Ag₂CaTe₂ (P3̄m1)
functional: WC
elastic constant C44: 9.79 GPa

Cd₂MgSTe₂ (I4̄m2)
functional: PET-OMAD-S (machine-learned potential)
elastic constant C44: 16.03 GPa
Poisson's ratio (Hill average): 0.368
longitudinal speed of sound in a polycrystal: 3.511 km/s
transverse speed of sound in a polycrystal: 1.605 km/s
elastic Debye temperature: 172.4 K

GaIrHfMg (F4̄3m)
functional: DFT (PBEsol)
elastic constant C44: 81.20 GPa
Poisson's ratio (Hill average): 0.361

Au₂GaSb (R3̄m)
functional: PET-OMAD-S (machine-learned potential)
remark: doubtful: it relaxed to a cell whose proportions differ from the given one's by over 8%
elastic constant C44: 37.25 GPa
Poisson's ratio (Hill average): 0.398
longitudinal speed of sound in a polycrystal: 3.289 km/s
transverse speed of sound in a polycrystal: 1.353 km/s
elastic Debye temperature: 167.9 K

Al₂Sc₅N₇ (R3̄m)
functional: PET-OMAD-S (machine-learned potential)
elastic constant C44: 140.2 GPa
Poisson's ratio (Hill average): 0.220
longitudinal speed of sound in a polycrystal: 9.853 km/s
transverse speed of sound in a polycrystal: 5.907 km/s
elastic Debye temperature: 893.4 K

In₂ScYN₄ (P4/mmm)
functional: PET-OMat-S (machine-learned potential)
elastic constant C44: 107.0 GPa
Poisson's ratio (Hill average): 0.232
longitudinal speed of sound in a polycrystal: 6.675 km/s
transverse speed of sound in a polycrystal: 3.945 km/s
elastic Debye temperature: 550.3 K

NiAs-type SnIr
functional: PET-OMAD-S (machine-learned potential)
elastic constant C44: 104.3 GPa
Poisson's ratio (Hill average): 0.360
longitudinal speed of sound in a polycrystal: 4.157 km/s
transverse speed of sound in a polycrystal: 1.943 km/s
elastic Debye temperature: 243.4 K

AlGa₂As₃ (P3̄m1)
functional: PET-MAD-S 1.6 (machine-learned potential)
elastic constant C44: 45.32 GPa
Poisson's ratio (Hill average): 0.317
longitudinal speed of sound in a polycrystal: 4.758 km/s
transverse speed of sound in a polycrystal: 2.463 km/s
elastic Debye temperature: 309.0 K

ZnNa₂SiSe₄ (I4̄)
functional: DFT (PBEsol)
elastic constant C44: 16.94 GPa

ordered ZnS₀.₂₅Te₀.₇₅ (P3m1)
functional: Stillinger-Weber (force field)
elastic constant C44: 24.11 GPa
Poisson's ratio (Hill average): 0.329
longitudinal speed of sound in a polycrystal: 4.591 km/s
transverse speed of sound in a polycrystal: 2.318 km/s
elastic Debye temperature: 260.8 K

Na3Sr3AsSb2 (P-62m)
functional: PET-OMat-S (machine-learned potential)
elastic constant C44: 24.06 GPa
Poisson's ratio (Hill average): 0.209
longitudinal speed of sound in a polycrystal: 3.902 km/s
transverse speed of sound in a polycrystal: 2.366 km/s
elastic Debye temperature: 247.9 K

ordered LiGa₀.₅Al₀.₅O₂ (I4̄)
functional: PET-MAD-S 1.6 (machine-learned potential)
elastic constant C44: 85.70 GPa
Poisson's ratio (Hill average): 0.275
longitudinal speed of sound in a polycrystal: 7.035 km/s
transverse speed of sound in a polycrystal: 3.917 km/s
elastic Debye temperature: 595.3 K

Cd2Zn3S4Se (R3m)
functional: PET-OMAD-S (machine-learned potential)
elastic constant C44: 19.72 GPa
Poisson's ratio (Hill average): 0.338
longitudinal speed of sound in a polycrystal: 4.522 km/s
transverse speed of sound in a polycrystal: 2.236 km/s
elastic Debye temperature: 266.8 K

KNaAg2Te2 (P-3m1)
functional: MACE-MPA-0 (machine-learned potential)
elastic constant C44: 10.36 GPa
Poisson's ratio (Hill average): 0.288
longitudinal speed of sound in a polycrystal: 2.917 km/s
transverse speed of sound in a polycrystal: 1.593 km/s
elastic Debye temperature: 171.7 K

GeSn4S5 (R-3m)
functional: MACE-MPA-0 (machine-learned potential)
elastic constant C44: 36.48 GPa
Poisson's ratio (Hill average): 0.334
longitudinal speed of sound in a polycrystal: 4.317 km/s
transverse speed of sound in a polycrystal: 2.156 km/s
elastic Debye temperature: 249.4 K

Nb2V3Al (R-3m)
functional: PET-OMAD-S (machine-learned potential)
elastic constant C44: 70.00 GPa
Poisson's ratio (Hill average): 0.337
longitudinal speed of sound in a polycrystal: 5.898 km/s
transverse speed of sound in a polycrystal: 2.923 km/s
elastic Debye temperature: 397.2 K

ordered Ga₁.₅Al₁.₅BP₄ (R3m)
functional: PET-MAD-S 1.6 (machine-learned potential)
elastic constant C44: 53.64 GPa
Poisson's ratio (Hill average): 0.236
Vickers hardness (empirical estimate): 9.039 GPa
longitudinal speed of sound in a polycrystal: 7.358 km/s
transverse speed of sound in a polycrystal: 4.324 km/s
elastic Debye temperature: 543.1 K

Ga₂In₅P₇ (I4̄m2)
functional: PET-OMAD-S (machine-learned potential)
elastic constant C44: 44.56 GPa
Poisson's ratio (Hill average): 0.290
Vickers hardness (empirical estimate): 5.076 GPa
longitudinal speed of sound in a polycrystal: 4.952 km/s
transverse speed of sound in a polycrystal: 2.694 km/s
elastic Debye temperature: 311.0 K

CdPb₄Te₅ (I4/mmm)
functional: MACE-MPA-0 (machine-learned potential)
elastic constant C44: 12.35 GPa
Poisson's ratio (Hill average): 0.284
longitudinal speed of sound in a polycrystal: 2.876 km/s
transverse speed of sound in a polycrystal: 1.579 km/s
elastic Debye temperature: 161.5 K

In2Al5As5Sb2 (R3m)
functional: PET-MAD-S 1.6 (machine-learned potential)
elastic constant C44: 26.54 GPa
Poisson's ratio (Hill average): 0.278
Vickers hardness (empirical estimate): 4.619 GPa
longitudinal speed of sound in a polycrystal: 4.736 km/s
transverse speed of sound in a polycrystal: 2.624 km/s
elastic Debye temperature: 292.9 K

MgRh2PdB (P4/mmm)
functional: SevenNet-l3i5 (machine-learned potential)
elastic constant C44: 27.31 GPa
Poisson's ratio (Hill average): 0.370
longitudinal speed of sound in a polycrystal: 5.313 km/s
transverse speed of sound in a polycrystal: 2.410 km/s
elastic Debye temperature: 334.9 K

Fe₄TiMg (F4̄3m)
functional: DFT (PBEsol)
remark: doubtful
elastic constant C44: 107.2 GPa
largest spin moment on one atom: 1.563 μB
Poisson's ratio (Hill average): 0.260
longitudinal speed of sound in a polycrystal: 6.639 km/s
transverse speed of sound in a polycrystal: 3.780 km/s
elastic Debye temperature: 540.5 K

CuPdHf₂ (P4/mmm)
functional: PET-OMAD-S (machine-learned potential)
elastic constant C44: 53.30 GPa
Poisson's ratio (Hill average): 0.404
longitudinal speed of sound in a polycrystal: 3.713 km/s
transverse speed of sound in a polycrystal: 1.489 km/s
elastic Debye temperature: 195.3 K

ZnIn2SnN4 (I-42m)
functional: MACE-MPA-0+D3(BJ) (machine-learned potential)
elastic constant C44: 80.30 GPa
Poisson's ratio (Hill average): 0.326
longitudinal speed of sound in a polycrystal: 5.644 km/s
transverse speed of sound in a polycrystal: 2.868 km/s
elastic Debye temperature: 391.2 K

TiLiNO (P6̄m2)
functional: MACE-MPA-0 (machine-learned potential)
elastic constant C44: 111.8 GPa
Poisson's ratio (Hill average): 0.360

Ga₃MgBa (I4̄m2)
functional: PET-MAD-S 1.6 (machine-learned potential)
elastic constant C44: 43.71 GPa
Poisson's ratio (Hill average): 0.193
longitudinal speed of sound in a polycrystal: 4.100 km/s
transverse speed of sound in a polycrystal: 2.529 km/s
elastic Debye temperature: 289.6 K

NaLiPdF6 (P312)
functional: SevenNet-0 (machine-learned potential)
elastic constant C44: 15.40 GPa
Poisson's ratio (Hill average): 0.298
longitudinal speed of sound in a polycrystal: 3.857 km/s
transverse speed of sound in a polycrystal: 2.067 km/s
elastic Debye temperature: 290.9 K

calcium zirconium trioxide (R3̄)
functional: PET-OMat-S (machine-learned potential)
elastic constant C44: 51.80 GPa
Poisson's ratio (Hill average): 0.305
longitudinal speed of sound in a polycrystal: 6.844 km/s
transverse speed of sound in a polycrystal: 3.628 km/s
elastic Debye temperature: 501.2 K

Ti2VMo2 (R-3m)
functional: MACE-MPA-0 (machine-learned potential)
elastic constant C44: 50.87 GPa
Poisson's ratio (Hill average): 0.378
longitudinal speed of sound in a polycrystal: 5.447 km/s
transverse speed of sound in a polycrystal: 2.409 km/s
elastic Debye temperature: 324.1 K

Ga₃AgBa (I4̄m2)
functional: PET-MAD-S 1.6 (machine-learned potential)
elastic constant C44: 39.66 GPa
Poisson's ratio (Hill average): 0.246
longitudinal speed of sound in a polycrystal: 3.711 km/s
transverse speed of sound in a polycrystal: 2.155 km/s
elastic Debye temperature: 251.4 K

YHfSb (P4/nmm)
functional: PET-MAD-S 1.6 (machine-learned potential)
elastic constant C44: 37.89 GPa
Poisson's ratio (Hill average): 0.293
longitudinal speed of sound in a polycrystal: 3.839 km/s
transverse speed of sound in a polycrystal: 2.077 km/s
elastic Debye temperature: 235.6 K

SrLaS2F (P4/nmm)
functional: PET-MAD-S 1.6 (machine-learned potential)
remark: doubtful: the cell is unstable against strain in DFT
elastic constant C44: 7.87 GPa
Poisson's ratio (Hill average): 0.346
longitudinal speed of sound in a polycrystal: 4.394 km/s
transverse speed of sound in a polycrystal: 2.132 km/s
elastic Debye temperature: 246.4 K